Task: estimate the detailed balance with unit sticking on rev-vdW-DF2 result for CH$_2$CO adsorbed on the Ru(10$\bar{1}$5) surface (remark: this method missed its lab check on binding energies).
Answer: base-10 logarithm of the desorption rate constant in s⁻¹ at 200 °C -6.6, base-10 logarithm of the desorption rate constant in s⁻¹ at 300 °C -2.3 and base-10 logarithm of the desorption rate constant in s⁻¹ at 400 °C 0.7

Task: estimate the HISS result for a Si vacancy near the interface of SiO2 on 4H-SiC(11-20) (site 2.3 Å into 4H-SiC from slab interface 1) (remark: one site in one model; the defect moves or rebonds away from this site; the same calculation in HSE06 missed its lab check).
Answer: thermodynamic transition level ε(+2/+1) relative to the 4H-SiC valence band maximum 1.26 eV and thermodynamic transition level ε(-1/-2) relative to the 4H-SiC valence band maximum 3.02 eV

Q: What does HSE06 on r2SCAN geometries give for a Zn atom (bonded to 4 O; 2.64 Å from the defect) at interstitial H (charge -1; as a hydroxyl; nearest metals Ga at 2.5 Å, Ga at 2.5 Å, Zn at 2.6 Å, Zn at 3.0 Å and In at 3.3 Å) in InGaZnO$_4$ (amorphous) (remark: such values missed their lab check; a learned potential made the glass; it may ionize in a larger cell; metals trap two of the electrons, and in HSE06 such forms are almost never as stable as charge +1; includes a lasting rearrangement of the glass)?
A: The QCC C_Q for Zn-67 is 21.9 MHz.

Q: What does transition-state theory on CCSD(T)//PBE0-D3(BJ) give for the gas-phase reaction ZnH(SiH3) → Zn + SiH4 (remark: not checked against measurements)?
A: The log10[k∞(200 °C)/s⁻¹] is -16.8, the log10[k∞(300 °C)/s⁻¹] is -11.5 and the log10[k∞(400 °C)/s⁻¹] is -7.7.

Q: What does ωB97M-V//r2SCAN+rVV10 give for isopropoxodimethylaluminium adsorbed on a full inhibitor layer of acetylacetone (enol) (bound by Hacac + OH* → C5H7O2* + H2O; 3.6 per nm²) on amorphous Al$_2$O$_3$ film surface with an areal OH density of 7.2/nm² (cell footprint 1.11 nm²) (remark: not checked against measurements; one patch of a glass that a learned potential made; the slab has a lower form)?
A: The adsorption energy for molecular (undissociated) adsorption, negative if favourable is -1.66 eV.

Q: What does HSE06 hybrid DFT give for a Ga vacancy near the interface of Al2O3 on GaN(0001) (depth 6.1 Å in GaN, interface 1 = Ga-polar (0001) GaN meeting Al$_2$O$_3$, 4 N nearest neighbours) (remark: one site in one model; a metastable level; a broken-symmetry spin state; this method missed its lab check)?
A: The optical (vertical) defect level for charge +1 → 0, referenced to the valence band edge of GaN is 1.10 eV, the Franck-Condon shift in the final state of the +1 → 0 charge transition is 0.38 eV, the optical (vertical) defect level for charge 0 → +1, referenced to the valence band edge of GaN is 0.35 eV, the Franck-Condon shift in the final state of the 0 → +1 charge transition is 0.37 eV and the configuration coordinate displacement ΔQ for the +1/0 transition is 1.6 amu^½ Å.

Task: estimate the r2SCAN+rVV10 result for a single W atom on unsupported pristine trigonal-prismatic (1H) monolayer MoS$_2$ at 6% equibiaxial tensile strain (at the energy maximum along the penetration reaction coordinate).
Answer: atom–sheet distance, measured from the sheet's mid-plane 1.45 angstrom, W Bader charge 0.93 e, site-projected moment of W (Hirshfeld scheme) 0.24 Bohr magnetons, total magnetic moment 2 Bohr magnetons, r$_{min}$(W–S) 2.27 angstrom and r$_{min}$(W–Mo) 2.60 angstrom

Task: estimate the scalar-relativistic r2SCAN result for a two-atom system of uncharged Cr and Os in free space (energies in the center-of-mass system, collision at zero impact parameter, lowest state found) (remark: not checked against measurements; lacks spin-orbit coupling, which matters here).
Answer: internuclear separation at closest approach for E = 1 eV 1.616 angstrom, internuclear separation at closest approach for E = 3 eV 1.547 angstrom, internuclear separation at closest approach for E = 10 eV 1.421 angstrom, internuclear separation at closest approach for E = 30 eV 1.259 angstrom and internuclear separation at closest approach for E = 100 eV 1.047 angstrom

Q: What does scalar-relativistic r2SCAN give for a two-atom system of uncharged Ar and Ti in free space (energetically most favorable electronic state identified)?
A: The highest occupied molecular orbital energy at a separation of 1.8 Å is -2.51 eV, the highest occupied molecular orbital energy at a separation of 2 Å is -2.46 eV, the highest occupied molecular orbital energy at a separation of 2.2 Å is -2.49 eV, the highest occupied molecular orbital energy at a separation of 2.4 Å is -2.55 eV, the highest occupied molecular orbital energy at a separation of 2.6 Å is -2.62 eV and the highest occupied molecular orbital energy at a separation of 2.8 Å is -2.67 eV.

Task: estimate the B2GP-PLYP-D3(BJ)//ωB97X-D3(BJ) result for the reaction TaO(OH)$_2$(g) + e⁻ → Ta(OH)$_2$⁻(g) + O(g) (remark: not checked against measurements; spin-contaminated).
Answer: minimum energy thermochemically required for the reaction at 0 K 7.59 eV

Q: What does harmonic transition-state theory on optB88-vdW//rev-vdW-DF2 give for the surface reaction Ti(N(CH$_3$)$_2$)Cl$_2$(ads) → TiCl$_2$(ads) + N(CH$_3$)$_2$(ads) on TiN(100) with mixed N/Ti termination (remark: the same calculation in rev-vdW-DF2 missed its lab check on barriers)?
A: The log10(k$_f$/s⁻¹) at 200 °C is -3.9, the log10(k$_f$/s⁻¹) at 300 °C is -1.0, the log10(k$_f$/s⁻¹) at 400 °C is 1.1 and the log₁₀(k_−1/s⁻¹), reverse step, per site with θ = 1 for each reacting adsorbate, T = 300 °C is 6.1.

Q: What does RPBE//rev-vdW-DF2 give for AlH3 adsorbed on Al-terminated Al3Ti(110) (remark: the same calculation in rev-vdW-DF2 missed its lab check on binding energies)?
A: The adsorption free energy in the harmonic approximation at 200 °C and 10 Pa is -0.33 eV, the adsorption free energy in the harmonic approximation at 300 °C and 10 Pa is -0.08 eV and the adsorption free energy in the harmonic approximation at 400 °C and 10 Pa is 0.16 eV.